Simulation summary

## MgTaCu4 [F-43m], -0.75% biaxial strain in the (001) plane
SCAN+rVV10 results
DOS within ~0.2 eV of E_F: 0.596 states/eV per atom

## UPtIn [P-62m]
PBEsol results
DOS within ~0.2 eV of E_F: 2.136 states/eV per atom
spin polarization near the Fermi level: 80.53 %
largest on-site spin moment: 1.929 μ_B

## SnSi4C3Ge2 [Imm2, #44], +1% biaxial strain in the (100) plane
LDA results
DOS within ~0.2 eV of E_F: 0.167 states/eV per atom

## V2NiRh [Cmcm, #63], +3% uniaxial strain along [100], other dimensions held
PBEsol results
DOS within ~0.2 eV of E_F: 1.147 states/eV per atom
energy difference ΔE with respect to the unstrained lattice: 9.598 meV per atom
uniaxial stress (+ tensile, − compressive): 8.190 GPa

## Pt5CuP [P4/mmm, #123], +1.5% biaxial strain in the (001) plane
PBEsol results
DOS within ~0.2 eV of E_F: 0.821 states/eV per atom
energy difference ΔE with respect to the unstrained lattice: 6.621 meV per atom
half-trace of the in-plane stress tensor (compression negative): 4.681 GPa

## SbB3P3As [Cm], on the lattice of AlB3P3As
r2SCAN results
DOS within ~0.2 eV of E_F: 0.159 states/eV per atom

## CrCo5 [Cmmm, #65]
PBEsol results
remark: doubtful
DOS within ~0.2 eV of E_F: 1.327 states/eV per atom
spin polarization near the Fermi level: -37.89 %
largest on-site spin moment: 1.475 μ_B

## CdAg3 [P63/mmc], -1.5% biaxial strain in the (0001) plane
HSE06 results
DOS within ~0.2 eV of E_F: 0.189 states/eV per atom

## Hf3Mn2Pd [P4/mmm, #123], -2% biaxial strain in the (110) plane
r2SCAN results
DOS within ~0.2 eV of E_F: 0.385 states/eV per atom
half-trace of the in-plane stress tensor (compression negative): -6.084 GPa

## NaCl-type HgSe, at 6 GPa
PBEsol results
DOS within ~0.2 eV of E_F: 0.456 states/eV per atom
mean Fermi velocity ⟨v_F⟩: 7.522 10⁵ m/s

## A15 V3Si [Pm-3n, #223]
SCAN+rVV10 results
DOS within ~0.2 eV of E_F: 1.451 states/eV per atom

## BaAu [Pnma], +1.5% uniaxial strain along [010], other dimensions held
LDA results
DOS within ~0.2 eV of E_F: 0.616 states/eV per atom
energy difference ΔE with respect to the unstrained lattice: 1.550 meV per atom
uniaxial stress (+ tensile, − compressive): 1.073 GPa

## NbAuAl [P63/mmc]
AM05 results
DOS within ~0.2 eV of E_F: 0.675 states/eV per atom

## CsCl-type MgY
PBEsol results
DOS within ~0.2 eV of E_F: 1.252 states/eV per atom
mean Fermi velocity ⟨v_F⟩: 2.891 10⁵ m/s

## HfPd5Al4 [P4/mmm, #123]
r2SCAN results
DOS within ~0.2 eV of E_F: 0.481 states/eV per atom
single-crystal elastic constant C11: 165.7 GPa
single-crystal elastic constant C12: 173.1 GPa
single-crystal elastic constant C13: 151.9 GPa
single-crystal elastic constant C33: 227.1 GPa
single-crystal elastic constant C44: 86.61 GPa

## Ga2SiO [I-42d, #122]
TPSS results
DOS within ~0.2 eV of E_F: 0.056 states/eV per atom

## Sr2Fe4GeP3 [Amm2, #38]
PBEsol results
DOS within ~0.2 eV of E_F: 0.535 states/eV per atom

## V5Mo [P-3m1, #164]
HSE06 results
remark: doubtful: it relaxed to a cell whose proportions differ from the given one's by over 8%
DOS within ~0.2 eV of E_F: 0.851 states/eV per atom
shear modulus (VRH average): 54.05 GPa
VRH-averaged elastic modulus E: 149.6 GPa
single-crystal elastic constant C11: 290.2 GPa
single-crystal elastic constant C12: 207.1 GPa
single-crystal elastic constant C13: 174.2 GPa

## SrEu4Ag5 [P4/mmm, #123]
HSE06 results
remark: doubtful
DOS within ~0.2 eV of E_F: 0.554 states/eV per atom

## rutile TaO2 [P4_2/mnm, #136], +1.5% uniaxial strain along [100]
r2SCAN results
DOS within ~0.2 eV of E_F: 0.353 states/eV per atom
energy difference ΔE with respect to the unstrained lattice: 1.397 meV per atom
uniaxial stress (+ tensile, − compressive): 2.826 GPa

## MnTe2 [R-3m, #166], -2.4% biaxial strain in the (0001) plane
HSE06 results
DOS within ~0.2 eV of E_F: 0.318 states/eV per atom
spin polarization near the Fermi level: 67.18 %
largest on-site spin moment: 3.838 μ_B
experiment: unstrained MnTe2 (cubic, Pa-3): ordered moment = 5 μB (for Mn, 4.2 K)

## BaAu2AlSn [P4/nmm], at 1.5 GPa
AM05 results
DOS within ~0.2 eV of E_F: 0.561 states/eV per atom

## La2Cu2PbSn [P-6m2, #187], +1.6% biaxial strain in the (0001) plane
r2SCAN results
DOS within ~0.2 eV of E_F: 0.214 states/eV per atom
energy difference ΔE with respect to the unstrained lattice: 5.681 meV per atom
half-trace of the in-plane stress tensor (compression negative): 2.278 GPa

## Ir4NiCu5 [P3m1, #156]
PBEsol results
DOS within ~0.2 eV of E_F: 0.960 states/eV per atom
spin polarization near the Fermi level: -4.18 %
largest on-site spin moment: 0.487 μ_B

## Sc3HfCd4 [P4/mmm, #123]
HSE06 results
DOS within ~0.2 eV of E_F: 0.579 states/eV per atom
shear modulus (VRH average): 37.78 GPa
VRH-averaged elastic modulus E: 97.69 GPa
single-crystal elastic constant C11: 97.36 GPa
single-crystal elastic constant C12: 71.25 GPa
single-crystal elastic constant C13: 67.85 GPa

## Pb4N2HCl [R-3m, #166]
LDA results
DOS within ~0.2 eV of E_F: 0.182 states/eV per atom

## MoPt3 [Pm-3m, #221], +1.5% biaxial strain in the (001) plane
PBEsol results
DOS within ~0.2 eV of E_F: 1.105 states/eV per atom
spin polarization near the Fermi level: 19.56 %
largest on-site spin moment: 1.253 μ_B
energy difference ΔE with respect to the unstrained lattice: 6.816 meV per atom
half-trace of the in-plane stress tensor (compression negative): 4.924 GPa

## Ag5Zn3 [Cmmm, #65]
PBEsol results
DOS within ~0.2 eV of E_F: 0.268 states/eV per atom

## Sc3RhIr2Ge3 [Amm2, #38]
vdW-DF3-opt2 results
DOS within ~0.2 eV of E_F: 0.341 states/eV per atom

## Ru2AgCu4 [R3m, #160], +2.25% biaxial strain in the (0001) plane, other dimensions held
PBEsol results
DOS within ~0.2 eV of E_F: 0.893 states/eV per atom
energy difference ΔE with respect to the unstrained lattice: 18.48 meV per atom
half-trace of the in-plane stress tensor (compression negative): 9.813 GPa

## Ti2PSb [P63/mmc]
LDA+SOC results
DOS within ~0.2 eV of E_F: 0.335 states/eV per atom

## TiOCl [Pmmn], -2.25% uniaxial strain along [010], other dimensions held
r2SCAN+rVV10 results
remark: doubtful: the average over energy may be far from the value at the Fermi level itself, and can even change the other way
DOS within ~0.2 eV of E_F: 0.499 states/eV per atom